r2SCAN meta-GGA gives a Ga atom (neighbours O at 1.88, 1.93, 1.93 and 2.07 Å; nearest metal Zn at 2.81 Å; 1.76 Å from the defect) at an O vacancy (charge +1; the missing O was bonded to 2 Ga and 1 Zn; nearest metals Ga at 1.5 Å, Ga at 1.8 Å, Zn at 2.0 Å, In at 3.2 Å and Zn at 3.2 Å) in amorphous In-Ga-Zn oxide (In:Ga:Zn = 1:1:2) (remark: not checked against measurements; a learned potential made the glass; the structure isn't a minimum in HSE06; this method's Ga and In couplings were 30 to 70% too small in two measured radicals; the isotropic part lacks core polarization; this form is never the stable one in HSE06) an isotropic ⁶⁹Ga hyperfine coupling of 382 MHz, a principal ⁶⁹Ga hyperfine value (smallest in size) of 345 MHz, a principal ⁶⁹Ga hyperfine value (middle in size) of 347 MHz and a principal ⁶⁹Ga hyperfine value (largest in size) of 454 MHz.
r²SCAN ΔSCF gives a Ga atom (with a share of the trapped electrons; neighbours O at 1.84, 1.87 and 1.89 Å; nearest metal In at 2.83 Å; 1.77 Å from the defect) at an O vacancy (charge 0; the missing O was bonded to 2 In and 2 Ga; nearest metals Ga at 1.8 Å, In at 1.9 Å, Ga at 2.2 Å, In at 2.7 Å and Ga at 3.3 Å) in amorphous In-Ga oxide (In:Ga = 3:1) (remark: not checked against measurements; a learned potential made the glass; it may ionize in a larger cell) a core-level Ga 2p binding-energy shift (relative to its element's mean in the defect-free film) of -0.91 eV.
DD-RSH-CAM predicts that interstitial W in ZnTe [F-43m] (remark: a lower state may be missing; spin-orbit coupling matters here, and is left out; less sure for a partly filled d or f shell; this method missed its lab check) has a transition level above valence band (0/-2) of 2.45 eV and a transition level below conduction band (0/-2) of 0.36 eV.
r2SCAN meta-GGA gives an H atom (neighbours Zn at 1.82 Å (which has 4 O), Zn at 1.84 Å (4 O); nearest O at 2.49 and 2.49 Å) with the most spin in its sphere at interstitial H (charge 0; as H on metal; nearest metals Zn at 1.8 Å, Zn at 1.8 Å, Zn at 2.7 Å, Zn at 2.9 Å and Zn at 2.9 Å) in amorphous Ga-Zn-O with Ga:Zn = 1:5 (remark: a learned potential made the glass; this form is never the stable one in HSE06) an isotropic ¹H hyperfine coupling of 671 MHz, a principal ¹H hyperfine value (smallest in size) of 670 MHz, a principal ¹H hyperfine value (middle in size) of 670 MHz and a principal ¹H hyperfine value (largest in size) of 672 MHz.
r²SCAN+rVV10 predicts that polar orthorhombic (Pca21) ZrO2 with Mg on 9.38% of the cation sites and compensating vacancies on 4.69% of the O sites (stress-free, one quasi-random Zr29Mg3O61 cell, lowest unconstrained path found for polarization reversal in 32 formula units) (remark: not checked against measurements; a more distorted form of the stress-free polar phase is lower; its saddle is one of uniform reversal) has a switching barrier of 14.3 meV per formula unit.
transition-state theory on HSE06-D3(BJ)//r²SCAN+rVV10 predicts that the reaction Ru(tmm)(CO)3 → Ru(tmm)(CO)2* + CO (Ru(tmm)(CO)3 = tricarbonyl(trimethylenemethane)ruthenium) at a full inhibitor layer of methanesulfonic acid (bound by MeSO3H + OH* → CH3SO3* + H2O; 3.4 per nm²), less one molecule per cell, on non-crystalline SiO$_2$ with 4.1 surface OH groups per square nanometer (10 Pa gas pressure, 1.45 nm² cell) (remark: not checked against measurements; one patch of a glass that a learned potential made; the slab has a lower form; with estimated vibrations) has a Arrhenius activation energy of the reaction from the adsorbed state (250 °C) of 1.88 eV, a log10 of the rate constant of the reaction from the adsorbed state in s⁻¹ (250 °C) of -6.2 and a log10 of the reaction probability per collision (250 °C) of -16.4.
rev-vdW-DF2 predicts that Cp adsorbed on Ir(111) precovered with 5.8 O per nm² (A = 1.03 nm²) has a net Bader charge on the adsorbate of 0.05 e, a work function change on adsorption of -1.04 eV and a highest harmonic wavenumber of the adsorbate of 3113 cm-1.
r²SCAN-D4//ωB97X-D3(BJ) gives gaseous SiCl2I (name: dichloroiodosilyl radical) an adiabatic ionization energy of 7.71 eV.
rev-vdW-DF2 predicts that the S_Ti defect 4.7 Å beneath the Si-terminated (111) surface of C54-TiSi$_2$ (cell edges a₀ < b₀ < c₀, S sits off the site in the optimized structure) (remark: the clean surface is partly reconstructed) has a height of S above the clean surface's top atoms of -5.07 Å, a displacement of S from the lattice site of 0.92 Å, a distance from S to the nearest Si of 2.17 Å, a distance from S to the nearest Ti of 2.62 Å, a Bader charge of S of -1.30 e and a largest displacement of a host atom of 0.40 Å.
DD-PBE0 on HSE06 geometries predicts that a $\mathrm{N_{Si}}$ center in β-Si$_3$N$_4$ (charge -2, spin 1/2, about C1 symmetry, nucleus: Si with 4 N at 1.73 to 1.78 Å, 2.76 Å from the atom with the most spin) (remark: the isotropic part lacks core polarization) has an isotropic ²⁹Si hyperfine coupling a of -14.2 MHz and an axial ²⁹Si hyperfine coupling b (A∥ = a + 2b) of -1.96 MHz.
HSE06 on r²SCAN geometries predicts that an O atom (bonded to 2 In and 1 Ga; 3.97 Å from the defect) at interstitial H (charge +1; as a hydroxyl; nearest metals Zn at 2.4 Å, Zn at 2.5 Å, In at 2.7 Å, Ga at 2.7 Å and Zn at 2.8 Å) in amorphous InGaZnO4 (cooled at 3 K/ps) (remark: such values missed their lab check; a learned potential made the glass; includes a lasting rearrangement of the glass) has a quadrupole coupling C_Q of ¹⁷O of 5.49 MHz.
RPBE//rev-vdW-DF2 predicts that the reaction of adsorbed NbF$_5$ with adsorbed Si to form adsorbed NbF$_4$ and adsorbed SiF on the Si-terminated (10$\bar{1}$2) facet of NbSi$_2$ (remark: this method puts whole depositions too far uphill) has a reaction energy (each species adsorbed separately) of -1.53 eV.
optB88-vdW//rev-vdW-DF2 predicts that cyclo[C(C(CH$_2$)(CH$_3$))CHCHC(CH$_2$)CHCH]* + O* → cyclo[C(C(CH)(CH$_3$))CHCHC(CH$_2$)CHCH]* + OH* on Ru(0001) (remark: not checked against measurements) has a reaction energy (each species adsorbed separately) of 0.53 eV.
scalar-relativistic CCSD(T) predicts that a single gas-phase pair of neutral O and S atoms (lowest-lying state found, central collision (b = 0), energy in the centre-of-mass frame) (remark: not checked against measurements) has a distance of closest approach (at 1000 eV) of 0.3301 Å and a distance of closest approach (at 3000 eV) of 0.1997 Å.
HSE06-D3//r²SCAN+rVV10 gives MeNH2 adsorbed on Si(100)-(2×1), with one H on each dimer atom (molecular adsorption, coverage 0.85 nm⁻²) (remark: not checked against measurements) an adsorption energy (negative if bound) of -0.29 eV.
PBE0-D3(BJ)//ωB97X-D3(BJ) gives the gas-phase protolysis MoCp(CO)2(NO) + CH3OH → Mo(CH3O)(CO)2(NO) + CpH (remark: the same calculation in ωB97M-V missed its lab check on transition metals' reaction enthalpies) a reaction enthalpy at 298 K of 136.1 kJ/mol.
CCSD(T)//ωB97X-D3(BJ) predicts that the removal of one chlorine atom from an isolated LaCl$_3$(PH$_3$) molecule to leave LaCl$_2$(PH$_3$) (remark: not checked against measurements) has a bond dissociation energy at 0 K of 5.48 eV.
PBEsol ΔSCF on r²SCAN+rVV10 geometries predicts that a surface Ni atom (bonded to 4 Si, and to O of the adsorbate; 0.1 Å above the adsorbate-free surface's top heavy atom) beside intact adsorbed CF3COOH on bare NiSi (010) substrate (Pnma axes, b < a, c) (surface coverage 0.89 nm⁻²) (remark: its lab check passed, but had no case like this; the thin slab distorts; the surface is metastable, as it has a lower form; its calibration, in a metal, may not carry over; at best metastable, as a reacted form is lower) has a core-level Ni 2p3/2 binding energy (from the Fermi level, calibrated to one measured line) of 852.73 eV.
HSE06 on r²SCAN geometries gives an Cu atom dissolved interstitially in amorphous InGaZnO$_4$ (charge state +2, averaged over cells) (remark: not checked against measurements; a learned potential made the glass; a saddle is unconfirmed) a barrier to migrate 10 Å from its lowest site of 2.28 eV.
HSE06 (relaxed in HSE06) + transition-state theory with r²SCAN prefactors predicts that oxygen vacancy in amorphous Ga–Zn–O (Ga:Zn = 2:1) (structure 1, 168 atoms per cell) (remark: a learned potential made the glass; not checked against measurements) has a log10 of the defect's diffusivity in cm²/s (at 100 °C, Fermi level at the conduction band minimum, with trapping at charge 0) of -33.6, a log10 of the defect's diffusivity in cm²/s (at 200 °C, Fermi level at the conduction band minimum, with trapping at charge 0) of -26.6, a log10 of the defect's diffusivity in cm²/s (at 300 °C, Fermi level at the conduction band minimum, with trapping at charge 0) of -22.1 and a log10 of the defect's diffusivity in cm²/s (at 400 °C, Fermi level at the conduction band minimum, with trapping at charge 0) of -18.9.
transition-state theory on rev-vdW-DF2//r²SCAN+rVV10 predicts that the reaction Ru(acac)3 → Ru(acac)2* + acac* (Ru(acac)3 = tris(acetylacetonato)ruthenium) on non-crystalline TiO$_2$ with 4.1 surface OH groups per square nanometer (10 Pa gas pressure, 1.46 nm² cell) (remark: this method missed its lab check on sticking probabilities; a lower, reacted state exists; one patch of a glass that a learned potential made; the product can fall back, so it assumes a further step that takes 1 s; with estimated vibrations) has a log10 of the net rate per site in s⁻¹, ignoring competing reactions (150 °C) of -9.8, a log10 of the net rate per site in s⁻¹, ignoring competing reactions (250 °C) of -11.2, a log10 of the net rate per site in s⁻¹, ignoring competing reactions (350 °C) of -12.2 and a log10 of the net rate per site in s⁻¹, ignoring competing reactions (450 °C) of -12.9.
one-shot HSE06 on r²SCAN+rVV10 orbitals and geometries predicts that a free-standing (001) film of 4 cation layers cut from monoclinic (P21/c) Hf0.5Zr0.5O2 (Hf and Zr in alternate planes, bare) (remark: not checked against measurements) has a surface energy (mean of both faces) of 1.52 J/m2, an energy relative to the bulk monoclinic (P21/c) phase of 629.8 meV per cation and an energy of the crystal that it was cut from relative to the bulk monoclinic (P21/c) phase of 0.1 meV per cation.
r²SCAN (VASP) gives Ge substituting for Ga at the (110) antiphase boundary in GaP [F$\bar{4}$3m] (after a lateral shift from the ideal structure, charge state +1) a Bader charge of Ge (on the site nearest the fault plane) of 0.4 e, a shortest Ge-P distance (on the site nearest the fault plane) of 2.343 Å, a displacement of Ge off its site (on the site nearest the fault plane) of 0.01 Å, a Bader charge of Ge (far from the fault) of 0.7 e, a shortest Ge-P distance (far from the fault) of 2.344 Å and a displacement of Ge off its site (far from the fault) of 0.01 Å.
r²SCAN+rVV10 gives the reaction O-[C3H9Si]* + HfCp2Me2 → O-Hf(C5H5)2Me* + [C3H9Si]Me (HfCp2Me2 = bis(cyclopentadienyl)dimethylhafnium) at a full inhibitor layer of (dimethylamino)trimethylsilane (bound by SiMe3(NMe2) + H* → SiC3H9* + C2H7N; 2.5 per nm²), less one molecule per cell, on non-crystalline HfO$_2$ with 6.7 surface OH groups per square nanometer (supercell area of 1.19 nm²) (remark: not checked against measurements; one patch of a glass that a learned potential made) a reaction energy (from the separated reactants to the adsorbed products) of 0.02 eV and a reaction energy (from the separated reactants to the separated products) of -0.96 eV.